Calculated properties

When the gas-phase ion-pair formation e⁻ + CuEt → Cu⁻ + C2H5⁺ + e⁻ is calculated with ωB97M-V//ωB97X-D3(BJ) (remark: not checked against measurements), the thermochemical threshold energy at 0 K is 9.10 eV.
When the reaction HfCl4 → HfCl3* + Cl* on amorphous SiO2 with 4.1 Si-CH3 per nm² (1.45 nm² cell) is calculated with optB88-vdW//r2SCAN+rVV10 (remark: not checked against measurements; may include the release of crowding strain; one patch of a glass that a learned potential made; the slab may have a lower form), the reaction energy (from the separated reactants to the adsorbed products) is -1.55 eV.
When the reaction Ru(dmbd)(CO)3 → Ru(dmbd)(CO)2* + CO (neutral ligand's displacement; dmbd = 2,3-dimethylbutadiene) on β-Si3N4(0001) bearing 6.0 NH2 groups and 6.0 NH groups per nm² (1.50 nm² cell) is calculated with r2SCAN+rVV10, the length of the new Ru-N bond in the product is 2.30 Å.
When the reaction Si-H* + SnCl4 → Si-SnCl3* + HCl on Si(110), with one H on each top Si atom (1.25 nm² cell, gas at 10 Pa) is calculated with transition-state theory on optB88-vdW//r2SCAN+rVV10 (remark: r2SCAN+rVV10 missed its lab check on sticking probabilities; with estimated vibrations), the log10 of the rate constant of the reaction from the adsorbed state in s⁻¹ (250 °C) is -4.4.
We ran ωB97X-D3(BJ) on gaseous IF4⁺ (singlet, cation of: iodine tetrafluoride) and found that its shortest I-F distance (center to ligand) is 1.794 Å, its longest I-F distance (center to ligand) is 1.838 Å, its smallest F-I-F angle is 85 degrees and its largest F-I-F angle is 163 degrees.
We ran scalar-relativistic r2SCAN on an isolated pair of neutral Cr and As atoms (lowest electronic state found, spin-unrestricted) and found that its expectation value of S² (0.25 Å apart) is 0.75, its expectation value of S² (0.3 Å apart) is 0.75, its expectation value of S² (0.35 Å apart) is 0.75, its expectation value of S² (0.4 Å apart) is 0.76, its expectation value of S² (0.45 Å apart) is 0.76 and its expectation value of S² (0.5 Å apart) is 0.76.
We ran ωB97X-D3(BJ) on gaseous TiH2 (name: titanium dihydride) and found that its Hirshfeld charge on the Ti atom is 0.42 e, its Hirshfeld charge on each H atom is -0.21 e, its Hirshfeld spin population on the Ti atom is 2.02 and its Hirshfeld spin population on each H atom is -0.01.
When Rh(CH3C(O)CHC(CH2)O)(acac) adsorbed on Rh(111) precovered with 2.5 I per nm² (1.57 nm² cell, acac: acetylacetonate) is calculated with rev-vdW-DF2, the net Bader charge on the adsorbate is -0.52 e, the work function change on adsorption is -0.54 eV and the highest harmonic wavenumber of the adsorbate is 3091 cm-1.
We ran HSE on a N interstitial defect (N_i) in monoclinic InGaZnO4 (space group #10) (Ga and Zn ordered in rows, charge +1, spin 1, about Cs symmetry, nucleus: Ga with 5 O at 1.87 to 2.11 Å, 2.59 Å from the atom with the most spin) (remark: this charge is never the stable one; the isotropic part lacks core polarization) and found that its isotropic ⁶⁹Ga hyperfine coupling a is 16.7 MHz and its axial ⁶⁹Ga hyperfine coupling b (A∥ = a + 2b) is 2.13 MHz.
When gaseous W(NtBu)(NMe2)2 (name: (tert-butylimido)bis(dimethylamido)tungsten) is calculated with r2SCAN-D4//ωB97X-D3(BJ) (remark: not checked against measurements), the vertical ionization energy is 5.46 eV, the adiabatic ionization energy is 5.44 eV, the adiabatic electron affinity is 0.26 eV and the anion vertical detachment energy is 0.69 eV.
We ran HSE06 on r2SCAN geometries on a Zn atom (bonded to 4 O at 1.87 to 2.11 Å) in amorphous Ga-Zn oxide (Ga:Zn = 1:1) (defect-free, quenched sample 2) (remark: such values missed their lab check; a learned potential made the glass) and found that its quadrupole coupling C_Q of ⁶⁷Zn is -26.0 MHz.
When Yb-substituted Pbca Hf0.5Zr0.5O2 (antipolar orthorhombic), Yb/(all cations) = 12.5%, compensating O vacancy site fraction = 3.12% (stress-free, one quasi-random Hf14Zr14Yb4O62 cell) is calculated with r²SCAN (remark: not checked against measurements; 4f levels left out), the calculated band gap (counting any defect levels) is 4.26 eV.
When a N dopant on an O site neighboring a Si dopant on a Hf site (NO–SiHf) in monoclinic HfO2 (charge -1, on the O site with 4 Hf at 2.14 to 2.25 Å) is calculated with r²SCAN, the Bader charge of O (one atom 1.9 Å from the defect's centre) is -1.45 e, the Bader charge of O (one atom 2.1 Å from the defect's centre) is -1.49 e, the Bader charge of O (one atom 2.5 Å from the defect's centre) is -1.48 e, the Bader charge of Hf (one atom 2.5 Å from the defect's centre) is 2.61 e, the Bader charge of O (one atom 2.6 Å from the defect's centre) is -1.29 e and the Bader charge of O (one atom 2.7 Å from the defect's centre) is -1.29 e.
We ran HSE06 on r2SCAN+rVV10 geometries on polar orthorhombic (Pca21) ZrO2 with Sr on 3.12% of the cation sites and compensating vacancies on 1.56% of the O sites ((111) film at +2% biaxial strain, one quasi-random Zr31SrO63 cell, uniform polarization reversal with the polar and spacer layers swapping roles) (remark: not checked against measurements) and found that its switching barrier is 28.3 meV per formula unit.
When the reaction Al(OCH3)3* → Al vacancy + Al(OCH3)3(g) at a top Al atom (originally bonded to 3 O and 3 F) on fluorine-passivated α-Al2O3(0001) with 15.3 fluorine atoms per nm² (1.37 nm² cell) is calculated with rev-vdW-DF2//r2SCAN+rVV10 (remark: not checked against measurements; a state may be metastable), the desorption energy of the etch product is 4.62 eV.
When a surface Ga atom (bonded to 3 As; 0.8 Å below the surface's top heavy atom; one of 3 alike) of bare In0.5Ga0.5As(110) surface is calculated with r2SCAN on r2SCAN+rVV10 geometries (remark: the alloy is an ordered stand-in), the Bader charge of Ga (ground state) is 0.64 e and the Bader charge of Ga (with the core hole, counting its charge) is 0.53 e.
We ran r²SCAN on Pca2₁ Hf0.5Zr0.5O2 with Sc on 6.25% and Ta on 6.25% of the cation sites (stress-free, one quasi-random Hf14Zr14Sc2Ta2O64 cell) (remark: not checked against measurements) and found that its mean optical permittivity is 4.92.
When the gas-phase reaction B(OMe)3 → BH(OMe)2 + HCHO is calculated with transition-state theory on ωB97M-V//PBE0-D3(BJ) (remark: not checked against measurements), the log10 of the high-pressure rate constant in s⁻¹ (200 °C) is -21.0, the log10 of the high-pressure rate constant in s⁻¹ (300 °C) is -14.9 and the log10 of the high-pressure rate constant in s⁻¹ (400 °C) is -10.6.
We ran LAK with a full core hole on r2SCAN geometries on an O atom (neighbours Zn at 1.93 Å (which has 5 O), In at 2.10 Å (6 O), In at 2.16 Å (5 O), In at 2.21 Å (5 O)) in amorphous In-Ga-Zn-O (In:Ga:Zn = 3:1:2) (defect-free, quenched sample 3, 1 eV broadening, energy scale calibrated to ZnO's measured peak) (remark: not checked against measurements; a learned potential made the glass) and found that its peak cross-section of the O K-edge absorption (1st of 4 peaks) is 0.89 Mb, its peak cross-section of the O K-edge absorption (2nd of 4 peaks) is 0.82 Mb, its peak cross-section of the O K-edge absorption (3rd of 4 peaks) is 0.59 Mb and its peak cross-section of the O K-edge absorption (4th of 4 peaks) is 0.47 Mb.
We ran r2SCAN+rVV10 on the etch step (*GeH)(*Si)2SiH + H2O(g) → (*GeH)(*Si)SiH(OH) + *SiH (H2O breaking the Si-Si back bond) on (2×1)-reconstructed Si0.5Ge0.5(100) surface with each dimer atom terminated by one hydrogen atom (at the Si that starts bonded to H at 1.49, Si at 2.35, Si at 2.36 and Ge at 2.46 Å, whose 2.36 Å bond breaks, 1.22 nm² cell) (remark: its k-points omit Γ, so the gap may be too wide; one random arrangement of the alloy) and found that its highest occupied level of the slab (before the step, relative to vacuum) is -5.06 eV and its lowest unoccupied level of the slab (before the step, relative to vacuum) is -3.38 eV.
When P42/nmc Hf0.5Zr0.5O2 containing 6.25 cation% Y, 6.25 cation% Ga and compensating vacancies on 3.12% of O sites (stress-free, one quasi-random Hf14Zr14Y2Ga2O62 cell) is calculated with r2SCAN+rVV10 (remark: the tetragonal cell is distorted, and is tetragonal only on average), the effective coordination number of Ga is 4.0, the mean bond length of Ga is 1.891 Å, the effective coordination number of O is 3.2 and the mean bond length of O is 2.128 Å.
When a Zn atom (neighbours O at 1.95, 1.96 and 2.03 Å; H at 1.70 Å; nearest metal Zn at 2.68 Å; 1.7 Å from the defect) at interstitial H (charge -1; as H on metal; nearest metals Zn at 1.7 Å, In at 1.9 Å, Zn at 2.5 Å, In at 2.9 Å and Zn at 3.2 Å) in amorphous In-Ga-Zn oxide (In:Ga:Zn = 1:1:4) is calculated with r²SCAN (remark: not checked against measurements; a learned potential made the glass; usually not the lowest form at this charge; without the cell's charged background, about 0.2 eV higher per unit of positive charge; with the core hole its sign may differ), the initial-state Zn 1s binding-energy shift (relative to its element's mean in the defect-free film) is 0.81 eV and the initial-state Zn 1s binding-energy shift (relative to the same atom without the defect) is 0.45 eV.
When O on N's site in a stack of amorphous Al2O3 between TiN(001) electrodes with 5.2 more O per nm² (4.3 Å inside the electrode from interface 1, at a site bonded to 6 Ti, 8.6×10¹³ per cm²) is calculated with HSE (remark: one site in one model), the Bader charge of the O atom is -1.50 e.
We ran r²SCAN on Si at the coincidence interface of Ru(0001) with bcc Ta(110) (one solute atom per 0.76 nm², matched at 6:5 surface cells, rotated by 19.5°, Ta strained by 0.2% and -1.8%) (remark: not checked against measurements; an idealized interface, with no sites tried inside the Ta; the conductor would break within itself first) and found that its free-surface segregation energy from a substitutional site in bulk Ru (negative if bound) (solute on the Ta fracture surface) is -0.28 eV.
We ran binary-encounter-Bethe (BEB) theory on Hartree-Fock orbitals with an ωB97M-V threshold on gaseous In(CF3)2 (name: bis(trifluoromethyl)indium) (remark: not checked against measurements) and found that its peak total electron-impact ionization cross section is 11.9 Å² and its electron energy at the peak of the ionization cross section is 118 eV.
We ran harmonic transition-state theory on rev-vdW-DF2 on the reaction Mo(C6H6)2* → Mo(cyclo[CCHCHCHCHCH])(C6H6)* + H* on Mo(110) precovered with 11.4 O per nm² (1.75 nm² cell) (remark: this method missed its lab check on clean surfaces' barriers; the layer rearranges into a higher form than its reference, and a lower one may exist; the layer has a lower arrangement that the search missed; the barrier may be too high, as the path starts above the reactants' lowest state) and found that its log10 of the backward rate constant in s⁻¹ (300 °C, per site at unit coverages) is -8.8.
When an In atom (bonded to 5 O and 1 H; to 6 O without the defect; 1.81 Å from the defect) at interstitial H (charge -1; as H on metal; nearest metals Zn at 1.8 Å, In at 1.8 Å, In at 2.8 Å, Ga at 2.9 Å and In at 3.0 Å) in amorphous In-Ga-Zn-O (In:Ga:Zn = 4:1:1) is calculated with HSE06 on r2SCAN geometries (remark: such values missed their lab check, which had only other elements; a learned potential made the glass; usually not the lowest form at this charge), the quadrupole coupling C_Q of ¹¹⁵In is 247 MHz.
When gaseous IF7 (name: iodine heptafluoride) is calculated with ωB97M-V//ωB97X-D3(BJ), the change in the cation's energy on relaxing from the neutral's geometry (the cation is in loosely held pieces) is -2.30 eV and the change in the anion's energy on relaxing from the neutral's geometry is -1.12 eV.
When an O atom (neighbours Ga at 1.81 Å (which has 4 O), In at 1.98 Å (4 O); 2.3 Å from the defect) at an O vacancy (charge +1; the missing O was bonded to 2 In and 1 Ga; nearest metals Ga at 1.9 Å, In at 2.1 Å, In at 2.7 Å, Ga at 3.5 Å and Ga at 3.5 Å) in a-InGaO (In:Ga = 1:2) is calculated with r²SCAN (remark: a learned potential made the glass; this form is never the stable one in HSE06), the net s spin on the atom (in its PAW sphere) is 0.003 electrons and the net p spin on the atom (in its PAW sphere) is 0.038 electrons.
We ran scalar-relativistic r2SCAN on a free pair of neutral magnesium and manganese atoms (lowest electronic state found, positive if the Mn end is positive) and found that its dipole moment (0.45 Å apart) is 3.42 D, its dipole moment (0.5 Å apart) is 2.72 D, its dipole moment (0.6 Å apart) is 1.56 D, its dipole moment (0.7 Å apart) is 0.54 D, its dipole moment (0.8 Å apart) is -0.55 D and its dipole moment (0.9 Å apart) is -1.26 D.
When one Ni atom on free-standing monolayer 1H-MoS2 with two S vacancies, one in each face and as close as they can be, at 6% biaxial tension (where it lands, in a periodic sheet of 79 atoms) is calculated with r2SCAN+rVV10, the highest filled level relative to the vacuum (on the atom's side) is -5.82 eV and the lowest empty level relative to the vacuum (on the atom's side) is -5.62 eV.
We ran ωB97M-V//ωB97X-D3(BJ) on gaseous W(CO)(N2) (name: carbonyl(dinitrogen)tungsten) (remark: a ground state's spin is unsure) and found that its ground-state spin multiplicity is 5.